low-k organosilicate glass (SiCOH) with a 1:3 CH3:Si ratio (Si30C10O55H30 supercell), reaction Si-CH3 + H2O → Si-OH + CH4 of one molecule with one Si-CH3 bond, scission of one 1.83 Å bond chosen for its low-energy product, with 3 O and 1 C around the attacked silicon and 3 H and 1 Si around the leaving carbon, whose other bonds lie 109°, 112° and 113° from it by transition-state theory on r²SCAN+rVV10 (remark: not checked against measurements; the glass is a bond-switching model; no tunnelling or back reaction) -> log10 of the pre-exponential factor in s⁻¹ at 900 °C, including the zero-point contribution 13.1
a-SiCN:H with 39 at.% H (modeled as Si36N22C28H54), reaction Si-C + HF → Si-F + H-C of one molecule with one Si-C bond, single representative site, bond length 1.85 Å, nearest neighbors 1 H, 1 N and 2 C for the attacked Si and 1 H and 3 Si for the leaving C, whose other bonds lie at 106°, 110° and 116° to the breaking bond by transition-state theory on r²SCAN+rVV10 (remark: not checked against measurements; the glass is a bond-switching model; no tunnelling or back reaction) -> log10 of the pre-exponential factor in s⁻¹ at 900 °C, including the zero-point contribution 12.6
SiO2 (amorphous, ordinary density, from bond switching), reaction Si-O + H2O → Si-OH + H-O of one molecule with one Si-O bond, one bond selected for low ETS, r = 1.63 Å, CN(attacked Si) = 4 O, CN(leaving O) = 2 Si, θ(Si–O–Si) = 130° by transition-state theory on r²SCAN+rVV10 (remark: not checked against measurements; the glass is a bond-switching model; no tunnelling or back reaction) -> log10 of the pre-exponential factor in s⁻¹ at 900 °C, including the zero-point contribution 13.3
organosilicate glass (SiCOH) with CH3/Si = 2/3 (Si27C18O45H54 model), reaction Si-O + HBr → Si-Br + H-O of one molecule with one Si-O bond, scission of a representative 1.62 Å bond, with 4 O around the attacked silicon and 2 Si subtending 139° at the leaving oxygen by transition-state theory on r²SCAN+rVV10 (remark: not checked against measurements; the glass is a bond-switching model; rough, as the saddle's unstable mode wasn't resolved; no tunnelling or back reaction) -> log10 of the pre-exponential factor in s⁻¹ at 25 °C, including the zero-point contribution 10.9, log10 of the first-order rate constant in s⁻¹ at 400 °C for a molecule adjacent to the bond -0.3, log₁₀ k_eff (effective rate per bond in s⁻¹, equilibrium with 1 bar gas, 400 °C) -4.9, log10 of the pre-exponential factor in s⁻¹ at 400 °C, including the zero-point contribution 11.4, log10 of the first-order rate constant in s⁻¹ at 900 °C for a molecule adjacent to the bond 4.8, log₁₀ k_eff (effective rate per bond in s⁻¹, equilibrium with 1 bar gas, 900 °C) -0.6
hydrogenated amorphous silicon carbide (SiC:H) with 42% H (modelled as Si40C44H60), reaction Si-CH3 + H2O → Si-OH + CH4 of one molecule with one Si-CH3 bond, at one 1.88 Å bond picked for a low transition state, with the attacked Si bonded to 2 C and 2 Si, and the leaving C to 3 H and 1 Si at angles of 108°, 109° and 114° to the bond by transition-state theory on r²SCAN+rVV10 (remark: not checked against measurements; the glass is a bond-switching model; no tunnelling or back reaction) -> log10 of the pre-exponential factor in s⁻¹ at 25 °C, including the zero-point contribution 13.2, log10 of the first-order rate constant in s⁻¹ at 400 °C for a molecule adjacent to the bond -1.2, log₁₀ k_eff (effective rate per bond in s⁻¹, equilibrium with 1 bar gas, 400 °C) -6.4, log10 of the pre-exponential factor in s⁻¹ at 400 °C, including the zero-point contribution 11.9, log10 of the first-order rate constant in s⁻¹ at 900 °C for a molecule adjacent to the bond 4.0, log₁₀ k_eff (effective rate per bond in s⁻¹, equilibrium with 1 bar gas, 900 °C) -1.4